Simulation summary

A surface Si atom (bonded to 4 O, and to N of the adsorbate; 1.4 Å below the adsorbate-free surface's top heavy atom) beside intact adsorbed HfCp(NMe2)3 on dried a-SiO2 with strained, exposed Si atoms and 1.4 free OH groups per nm² (coverage 0.69 per nm²) was studied in r2SCAN on r2SCAN+rVV10 geometries (remark: one small patch, and a learned potential made the glass; the surface is metastable, as it has a lower form; partly dissociated, with a bond stretched by over 18%), where its Si Bader charge (ground state) equals 3.19 e and its Bader charge of Si with the core hole (hole charge included) equals 3.21 e.

Within r2SCAN, a Ga dangling bond (backed by three N) near the interface of SiO2 on the polar faces of GaN (0.7 Å into the GaN from interface 1, the Ga face, (0001), of GaN against SiO2, total charge 0, reaction: Ga-H + H2O → Ga-OH + H2) (remark: one path at one site in one model; an end point may not be fully relaxed; more than one step, with one saddle converged; not checked against measurements) is found to have an energy of the transition state with respect to a lone neutral passivated site and a free H2O molecule of 0.86 eV.

The reaction Si-H* + MoO2Cl2 → Si-(MoO2Cl2·H)* on Si(100)-(2×1) with one Si–OH and one Si–H per dimer and all Si–OH sites along the same edge of the row (1.18 nm² cell, gas at 10 Pa) was studied in transition-state theory on HSE06-D3(BJ)//r2SCAN+rVV10 (remark: r2SCAN+rVV10 missed its lab check on sticking probabilities; the product can fall back, so it assumes a further step that takes 1 s; with estimated vibrations), where its log10 of the site-normalised net rate (s⁻¹) at 150 °C, parallel reactions not considered equals -1.8, its log10 of the site-normalised net rate (s⁻¹) at 250 °C, parallel reactions not considered equals -4.0, its log10 of the site-normalised net rate (s⁻¹) at 350 °C, parallel reactions not considered equals -5.7 and its log10 of the site-normalised net rate (s⁻¹) at 450 °C, parallel reactions not considered equals -6.8.

Within r2SCAN, N_i–Al_Ga in gallium(III) nitride (GaN) (charge -1, C1 symmetry, local vibrational mode: the 8th highest of 8, in a phonon gap) (remark: its lab check passed, but had no case like this) is found to have a harmonic vibrational wavenumber of 383 cm⁻¹ and a harmonic vibrational frequency with the defect's ¹⁴N replaced by ¹⁵N of 382 cm⁻¹.

C_i–B_Si in 4H-carborundum (P6_3mc) (4H polytype, charge +1, on the Si site with 4 C at 1.88 to 1.89 Å, atom: Si with 4 C at 1.88 to 2.03 Å, 3.1 Å from the defect) was studied in HSE06 ΔSCF on r2SCAN geometries (remark: such values missed their lab check; the frozen core may make Si's shifts 10 to 20% too large), where its Si 2p XPS chemical shift vs. the equivalent site in the defect-free crystal equals 0.65 eV and its Si 2p core-level binding energy shift relative to the average over Si sites in the perfect crystal equals 0.67 eV.

Within ωB97M-V/SMD//B3LYP-D4 with no outer waters, the aqueous conversion of [Cu(C2H7NO)2(H2O)2]²⁺ (octahedral, doublet, ligand bound by 2 alcohol OH and 2 amine N, protonated at coordinated alcohol O ×2) to [Cu(C2H7NO)2(H2O)3]²⁺ (octahedral, doublet, ligand bound by 1 alcohol OH and 2 amine N, protonated at alcohol O and coordinated alcohol O) (balanced by liquid water; ligand, in any protonation state: ethanolamine) (remark: not checked against measurements) is found to have a ΔG⦵ at 25 °C of 14.9 kJ/mol.

Within LDA, wurtzite ZnO with Li on 4.17% of the cation sites and Sc on 4.17% of the cation sites (stress-free, one quasi-random Zn44Li2Sc2O48 cell) (remark: not checked against measurements) is found to have a static dielectric constant in the c-plane, strain-clamped of 9.06 and a static dielectric constant along c at fixed strain of 10.04.

Within PBEsol + Boltzmann transport with a constant mean free path, LuPtSn (P-62m) (r2SCAN structure) (remark: not checked against measurements) is found to have a Δρ⊥/ρ0 (orbital, averaged over three axes, Bλ = 100 T·nm) of 0.41 %, a Δρ⊥/ρ0 (orbital, averaged over three axes, Bλ = 1000 T·nm) of 16 %, an orbital Δρ/ρ (B ∥ I, three-axis average, Bℓ = 100 T nm) of 0.15 % and an orbital Δρ/ρ (B ∥ I, three-axis average, Bℓ = 1000 T nm) of 4.9 %.